DFT results

1. Li5NBr2 (Immm): DFT-HSE06 largest Br–ligand distance in the first coordination shell 2.755 Å
2. NbTe2Br2 (P-1), +3% biaxial strain in the (001) plane: r²SCAN+D3(BJ) largest Br–ligand distance in the first coordination shell 2.873 Å, out-of-plane strain normal to (001) -2.010 %